First-principles data

GAM gives YCd2PO6 (space group R-3) a computed band gap Eg of 2.24 eV.

PBEsol gives Mg2LaAs2 (space group P-3m1) a C33 of 105.9 GPa, a C44 of 51.27 GPa, a Voigt-Reuss-Hill Poisson ratio ν_VRH of 0.255, a polycrystalline longitudinal sound velocity of 4.987 km s⁻¹, a vt (polycrystal) of 2.860 km s⁻¹ and an elastic-constant Debye temperature TD of 329.8 K.

r²SCAN predicts that Cs2AgAs (space group Cmcm) has a volume of 37.0 Å3/atom.

PBEsol gives Rb5NaSOTe (space group P4mm) a modulus of rigidity (Hill average) of 2.78 GPa, an E_Hill of 7.84 GPa, a maximum phonon frequency at Γ (simulation cell) of 413.4 cm-1, an energy relative to the composition-weighted average of Rb5NaO2Te and Rb5NaS2Te in their P4/mmm forms of 4.713 meV per atom and a Voigt-Reuss-Hill Poisson ratio ν_VRH of 0.408.

AM05 gives Sc2RuMg (space group P4/mmm) (P = 1.5 GPa) (remark: without LO-TO splitting) a highest-frequency Γ mode without LO–TO splitting of 289 cm-1.

sX-LDA gives Zn3Se2Te (space group P3m1) a computed Eg (direct) of 1.321 eV and a harmonic mean of the directional hole effective masses of 0.299 m0.

MS-B86bl gives LiAg3TiS4 (space group P-43m) an enthalpy of formation of -0.65 eV atom⁻¹.

PBEsol gives Cs2PdClBr3 (space group Amm2) an ε(0) of 5.2.